First-principles data

Compound & Symmetry & System & Theory & Remark & Result & observed \\
\hline
monoclinic AgGe$_2$As$_3$ & Cc & - & SevenNet-0 (machine-learned potential) & - & bulk modulus 52 GPa & - \\
rhombohedral Sc$_2$CSe & R3m & (11$\bar{2}$0) facet, 5.6 Å film & DFT-LDA & - & calculated band gap E$_g$ 0.90 eV & - \\
orthorhombic Li$_3$Sb & Immm & - & r2SCAN meta-GGA & - & cell length a 4.630 Å; b 4.632 Å; cell parameter along the c axis 6.534 Å; D$_{calc}$ 3.378 g/cc; avg. NN distance r$_{NN}$ 2.833 Å; average nearest-neighbor distance around Sb (CN = 8) 2.834 Å & Li3Sb (phase not stated): density 3.2 g/cm³ (290 K) \\
IrGaGe2 & Cmcm & (010) surface, 12.8 Å film & HSE06 hybrid DFT & - & D(E) averaged from about 0.2 eV below to about 0.2 eV above E$_F$ 0.293 states/eV per atom & - \\
orthorhombic Mg$_2$InSbN$_4$ & Pmn2$_1$ & Mg-site Ag, 1 in 16 & DFT (PBEsol) & - & total magnetic moment per cell 1 Bohr magnetons; maximum atom-resolved spin moment 0.241 Bohr magnetons & - \\
rhombohedral BeZnSeTe & R3m & Se-site Bi, 1 in 7 & DFT-LDA & doubtful: the moment doesn't fit the electron count, so bands are partly filled on this k-mesh & calculated widest band gap in the vicinity of the Fermi level 0.866 eV; calculated E$_{gap}$ (HOMO-LUMO) 0.000 eV & - \\
cubic CdSe & F$\bar{4}$3m & Se-site C, 1 in 16 & HSE06 hybrid DFT & doubtful & total magnetic moment per cell 0.250 Bohr magnetons; maximum atom-resolved spin moment 0.099 Bohr magnetons & - \\
rhombohedral PdPt$_3$Se$_8$ & R$\bar{3}$ & - & LDA+SOC & doubtful: it includes the strain energy of another functional's geometry & energy relative to the composition-weighted average of PdSe$_2$ and PtSe$_2$ in their Pbca forms -2.415 meV atom⁻¹ & - \\